{"formula": "Ni20Zn3B6 (nickel zinc boride)", "sg": "Fm-3m, cubic", "xc": "r²SCAN", "bulk modulus B [GPa]": 233}
{"formula": "Pd4Au3In", "sg": "I4/mmm", "xc": "r²SCAN", "reflectivity (450 nm) [%]": 54, "reflectivity (550 nm) [%]": 60, "reflectivity (633 nm) [%]": 63, "reflectivity (650 nm) [%]": 64}
{"formula": "Zr5Ru6Sb", "sg": "Immm", "xc": "r²SCAN", "average partial charge on zirconium by Bader partitioning [e]": 1.57, "average partial charge on ruthenium by Bader partitioning [e]": -1.30, "average partial charge on antimony by Bader partitioning [e]": -0.04}
{"formula": "LaTaO4", "sg": "Cmc21", "xc": "HSE06", "calculated E_g^dir [eV]": 5.03, "calculated SOC-corrected band gap [eV]": 4.89, "calculated minimum vertical band gap in the presence of SOC [eV]": 4.97}
{"formula": "BaAg2O4 (barium silver oxide)", "sg": "I41/a, tetragonal", "xc": "r2SCAN shifted to the HSE06 gap", "calculated absorption onset relative to the band gap [eV]": 0.05, "threshold energy for direct absorption of 10 per micrometer [eV]": 2.89, "absorption coefficient at 589 nm from direct transitions [per μm]": 0.00, "limiting efficiency of a 0.5-micrometre-thick solar cell based on the direct absorption spectrum [%]": 11.8}
{"formula": "MnWF6 (manganese tungsten fluoride)", "sg": "R-3, rhombohedral", "xc": "r2SCAN+U shifted to the HSE06 gap", "index of refraction at 589 nm for light polarized perpendicular to the c-axis": 1.60, "index of refraction along c at a wavelength of 589 nm": 1.64}
{"formula": "Ca3Cu6Si2 (calcium copper silicide)", "sg": "Im-3m, cubic", "xc": "r²SCAN", "inverse volume compressibility [GPa]": 80.8}
{"formula": "Na2Ca2NpO6 (sodium calcium neptunium oxide)", "sg": "C2/m, monoclinic", "xc": "r²SCAN", "hull distance [meV per atom]": 57, "cohesion energy [eV/atom]": 5.38, "D_calc [g/cm³]": 4.65, "spin-orbit-corrected formation energy per atom [eV/atom]": -2.885}
{"formula": "Y-Zr-Zn compound YZr2Zn2", "sg": "Cmcm, orthorhombic", "xc": "r²SCAN", "calculated band-gap energy [eV]": 0.0}
{"formula": "copper monoselenide", "sg": "F-43m, cubic", "xc": "r²SCAN", "small-sphere absorption in water over the 400–700 nm range [μm²/μm³]": 62, "small-sphere absorption in water over the 700–1350 nm range [μm²/μm³]": 3.4}
{"formula": "Cu2HfTe2Se", "sg": "C2/m, monoclinic", "xc": "r²SCAN", "bulk modulus B [GPa]": 48}
{"formula": "Li-Gd-Hg-Pb compound LiGdHgPb", "sg": "F-43m, cubic", "xc": "r²SCAN", "calculated SOC-corrected band gap [eV]": 0.00}
{"formula": "Sc-Ru-Pd-Zn compound ScRuPdZn", "sg": "Pmmm, orthorhombic", "xc": "r²SCAN", "optical dielectric constant (real part, 633 nm)": 4.0, "dielectric loss factor ε″ at 633 nm wavelength": 24}
{"formula": "Zr-Pd-Bi compound Zr2Pd9Bi", "sg": "P4/mmm, tetragonal", "xc": "r²SCAN", "optical dielectric constant (real part, 633 nm)": 13, "dielectric loss factor ε″ at 633 nm wavelength": 28}
{"formula": "RbSrCrCl6", "sg": "P-31c", "xc": "r2SCAN+U+rVV10", "valence band edge splitting ΔE_v between spin channels [eV]": 0.20, "spin splitting between the conduction band edges [eV]": 1.33}
{"formula": "Sc-Rh-Ir compound Sc2Rh5Ir", "sg": "Pbam, orthorhombic", "xc": "r²SCAN", "spectral width of the indefinite-permittivity range [eV]": 0.00, "average interband ε₂ between 800 and 2500 nm": 63}